Calculated properties

Calculations on monoclinic Co(BC4N4)2·2H2O (C2) with HSE06 yield a computed band gap of 4.5 eV.
With HSE06, we obtain for monoclinic Ag3RhCl2F6 (C2/m) a computed band gap of 0.0 eV.
Calculations on triclinic BaSr3Co4O12 (P1) with HSE06 yield a computed band gap of 2.8 eV.
With HSE06, we obtain for Ba4AsSe3 (I4/mmm) a computed band gap of 0.0 eV.
Calculations on monoclinic C4H8Cd3N6O10S2 (P21/c) with HSE06 yield a computed band gap of 6.0 eV.
With HSE06, we obtain for monoclinic LiSrBrCl2 (P21/m) a computed band gap of 6.4 eV.
With HSE06, we obtain for orthorhombic BaCo2Ge2 (Fddd) a computed band gap of 0.0 eV.
Calculations on Ba2Sc2O5 (Pbam) with HSE06 yield a computed band gap of 4.2 eV.
Calculations on monoclinic Ag6In2Al (C2/c) with r2SCAN yield a computed band gap of 0.0 eV.
Calculations on AgCuIn10S16 (P-4m2) with r2SCAN yield a computed band gap of 0.2 eV.
With HSE06, we obtain for orthorhombic CsSrHgF6 (Imma) a computed band gap of 2.2 eV.
With HSE06, we obtain for orthorhombic CaYAgS3 (Cmcm) a computed band gap of 2.6 eV.
Calculations on triclinic C12H26N2O10 (P-1) with HSE06 yield a computed band gap of 6.5 eV.
Calculations on chalcopyrite zinc tin diphosphide with HSE06 yield a computed band gap of 1.7 eV. Measurements on it find a band gap of 1.6 eV (chalcopyrite, direct, approximate value).
With r2SCAN+rVV10, we obtain for CsHgZnCl5 (C2/c) a computed band gap of 2.4 eV.
Calculations on orthorhombic CsLuMnS3 (Cmcm) with HSE06 yield a computed band gap of 3.3 eV.